| Compound | Theory | Remark | Schottky barrier to the conduction band [eV] | Schottky barrier to the valence band [eV] |
|---|---|---|---|---|
| Au on InAlAs2(110) | r2SCAN with HSE06 band edges | this method failed a lab check: a barrier's change between two contacts on one III–V crystal; this method failed a lab check: a barrier's change between two nitrides or other such compounds on Si or Ge | 0.734 | 0.626 |
| MgAl₂Se₄(0001) (R-3m) contacted by CoPt(001) (P4/mmm), fit 2 | r2SCAN+rVV10 with HSE06 band edges | this method failed a lab check: a barrier's change between two metals on one substrate | 0.392 | 1.57 |